formula; space group; functional; result
CsBaRhH₆; F4̄3m, #216; hybrid DFT (HSE06); "theoretical smallest valence-to-conduction band separation at the same k-point 4.02 eV; theoretical band gap with SOC 3.99 eV; theoretical smallest direct gap including spin–orbit coupling (SOC) 3.99 eV"
Nb₃Mo₃AlSn; R3, #146; DFT (r2SCAN); "4d-projected local density of states at the Fermi level per eV per niobium atom 0.63; 4d-projected local density of states at the Fermi level per eV per molybdenum atom 0.48; 3p-projected local density of states at the Fermi level per eV per aluminum atom 0.18; 5s-projected local density of states at the Fermi level per eV per tin atom 0.016; 5p-projected local density of states at the Fermi level per eV per tin atom 0.12"